NaGaTe2 (space group I4/mcm, tetragonal); r²SCAN; c33 76.17 GPa; c44 10.62 GPa; Poisson's ratio (Voigt–Reuss–Hill average) 0.363
SrLaRu2Si2 (space group P4mm, tetragonal); GGA-PBEsol; c33 40.28 GPa; c44 26.97 GPa; Poisson's ratio (Voigt–Reuss–Hill average) 0.214; isotropic aggregate VP 4.168 km/s; shear sound speed (polycrystalline) 2.514 km/s; θD^el 297.7 K
2H-WSSe (space group P63mc); r2SCAN+rVV10; c33 52.64 GPa; c44 15.93 GPa; Poisson's ratio (Voigt–Reuss–Hill average) 0.200
Sr2ZrAu3Sb4 (space group P-4m2, tetragonal), on the lattice of Sr2ZrPd3Sb4; GGA-PBEsol; c33 142.4 GPa; c44 16.52 GPa; Poisson's ratio (Voigt–Reuss–Hill average) 0.427
Ag2CdSiSe4 (space group I-42m, tetragonal); GGA-PBEsol; c33 72.62 GPa; c44 20.44 GPa; Poisson's ratio (Voigt–Reuss–Hill average) 0.378; isotropic aggregate VP 3.769 km/s; shear sound speed (polycrystalline) 1.669 km/s; θD^el 191.8 K
Sc4RhAu2Ga (space group R-3m, rhombohedral); GGA-PBEsol; c33 200.4 GPa; c44 34.04 GPa; Poisson's ratio (Voigt–Reuss–Hill average) 0.347; isotropic aggregate VP 4.420 km/s; shear sound speed (polycrystalline) 2.137 km/s; θD^el 272.2 K
Pt2In3 (space group P-3m1, trigonal); r²SCAN; c33 217.4 GPa; c44 49.41 GPa; Poisson's ratio (Voigt–Reuss–Hill average) 0.339; isotropic aggregate VP 3.950 km/s; shear sound speed (polycrystalline) 1.952 km/s; θD^el 239.8 K
MoPt3Si5 (space group P3m1, trigonal); GGA-PBEsol; c33 252.1 GPa; c44 31.66 GPa; Poisson's ratio (Voigt–Reuss–Hill average) 0.415; isotropic aggregate VP 4.803 km/s; shear sound speed (polycrystalline) 1.826 km/s; θD^el 244.1 K
Mo3AlC2 (space group P6_3/mmc, hexagonal), on the lattice of Mo3GaC2; r²SCAN; c33 383.5 GPa; c44 128.4 GPa; Poisson's ratio (Voigt–Reuss–Hill average) 0.291; isotropic aggregate VP 7.118 km/s; shear sound speed (polycrystalline) 3.862 km/s; θD^el 554.8 K
KIrTe2 (space group P-3m1, trigonal); Hartree-Fock+SOC; c33 65.83 GPa; c44 21.28 GPa; Poisson's ratio (Voigt–Reuss–Hill average) 0.219; isotropic aggregate VP 3.639 km/s; shear sound speed (polycrystalline) 2.182 km/s; θD^el 230.2 K
RbInBiH (space group P3m1), on the lattice of RbGaBiH; SG4; c33 27.97 GPa; c44 17.46 GPa; Poisson's ratio (Voigt–Reuss–Hill average) 0.308; isotropic aggregate VP 2.817 km/s; shear sound speed (polycrystalline) 1.484 km/s; θD^el 164.4 K